amorphous InGaZnO4 of low density (5.53 g/cm³), O atom (bonded to 3 Ga; 3.03 Å from the defect) at interstitial H (charge -1; as a hydroxyl; nearest metals Ga at 2.4 Å, Zn at 2.5 Å, Zn at 2.5 Å, Zn at 2.9 Å and Ga at 3.1 Å)
functional: DFT-r2SCAN
remark: such values missed their lab check; a learned potential made the glass; it may ionize in a larger cell; metals trap two of the electrons, and in HSE06 such forms are almost never as stable as charge +1; includes a lasting rearrangement of the glass
C_Q (e²qQ/h) of ¹⁷O: 5.56 MHz
asymmetry parameter η of the electric field gradient tensor: 0.40

a-In–Ga–Zn–O with cation ratio In:Ga:Zn = 3:2:1, O atom (bonded to 2 In and 1 Ga; 3.91 Å from the defect) at interstitial H (charge -1; as a hydroxyl; nearest metals In at 2.6 Å, In at 2.7 Å, In at 2.9 Å, In at 2.9 Å and Ga at 3.2 Å)
functional: LAK on r2SCAN geometries
remark: such values missed their lab check; a learned potential made the glass; it may ionize in a larger cell; metals trap two of the electrons, and in HSE06 such forms are almost never as stable as charge +1
C_Q (e²qQ/h) of ¹⁷O: 4.58 MHz